{"formula": "AgPO3", "sg": "C2/m", "xc": "HSE06", "enthalpy of formation [eV/atom]": -1.39}
{"formula": "monoclinic CuSnSeS₂", "sg": "C2/m, monoclinic", "case": "with the lattice vectors of PdSnSeS₂", "xc": "rVV10", "remark": "without LO-TO splitting", "highest phonon wavenumber at q = 0 (without LO–TO splitting) [cm⁻¹]": 331}
{"formula": "monoclinic La₂Sn₂S₃OCl₂", "sg": "Pm, monoclinic", "case": "with the lattice vectors of La₂Pb₂S₃OCl₂", "xc": "PBEsol", "remark": "without LO-TO splitting", "highest phonon wavenumber at q = 0 (without LO–TO splitting) [cm⁻¹]": 426}
{"formula": "epsilon-InSe", "case": "uniaxial [0001] strain of -1%", "xc": "r2SCAN+D3(BJ)", "volume per atom [Å^3/atom]": 29.3}